Calculated properties

Compound & Space group & Theory & Remark & ΔHf [eV atom⁻¹] \\
\hline
strontium hafnium tin sulfide Sr2HfSnS6 & P4mm & HSE06 hybrid DFT & doubtful: it includes the strain energy of another functional's geometry & -1.42 \\